First-principles data

Compound  Space group  Method  Formation energy [eV/atom]
orthorhombic Ag1 Ho2 O4  Cmce  r2SCAN  -2.84
orthorhombic Hf5 Sn2  Ibam  r2SCAN+rVV10  -0.27
orthorhombic Ga4 Pd1 Ru3  Pmmm  r2SCAN+rVV10  -0.47
SrCa5O6  C2/m  r2SCAN  -3.17
CsCl-type CaPd  -  r2SCAN  -0.66
rhombohedral Hg6 Th1  R3̄  r2SCAN  -0.11
tetragonal As3 Cs1 Zn4  P4/mmm  r2SCAN+rVV10  -0.40
hexagonal In1 Sc1 Zn1  P6̄2m  r2SCAN  -0.41